Calculated properties

Calculations on the neutral N vacancy (next to 1 In and 5 Sc) in YSc3In2N6 in Amm2, No. 38 (24-atom supercell, referenced to the pure elements) with DFT-PBEsol yield a defect formation energy of 3.23 eV. With r2SCAN+D3(BJ), we obtain for neutral Sn on the Ta site in TaSnSSe3 in P3m1, No. 156 (24-atom supercell, referenced to the pure elements) a defect formation energy of 1.43 eV. Calculations on a neutral W vacancy in WMo2CrN4 in P-6m2 (32-atom cell, from the pure elements) with DFT-r2SCAN yield a defect formation energy of 1.10 eV. Calculations on a neutral N interstitial in Zr4BN2 in P2_1/m, No. 11 (28-atom supercell, referenced to the pure elements) with r2SCAN+D3(BJ)-ATM+SOC (remark: doubtful: it includes the strain energy of another functional's geometry) yield a defect formation energy of -2.83 eV. Calculations on the neutral O vacancy (next to 2 Mn and 2 Nb) in Nb6Mn3O11 in P-3m1, No. 164 (40-atom supercell, referenced to the pure elements) with DFT-PBEsol (remark: not the ground state) yield a defect formation energy of 5.22 eV. With DFT-PBEsol, we obtain for the neutral Sb vacancy (next to 8 Cs and 3 K) in ordered Cs2Rb0.5K0.5Sb in P-6m2, No. 187 (32-atom supercell, referenced to the pure elements) a defect formation energy of 2.39 eV. With DFT-HSE06, we obtain for the neutral Au vacancy in HfAuAl in F-43m, No. 216 (48-atom supercell, referenced to the pure elements) (remark: doubtful: it includes the strain energy of another functional's geometry) a defect formation energy of 3.79 eV. With PET-OMat-S (machine-learned potential), we obtain for neutral Te on the Ga site (site 1 of 2) in ordered In0.625Ga0.375Te in I4/mmm, No. 139 (32-atom supercell, referenced to the pure elements) a defect formation energy of 0.36 eV.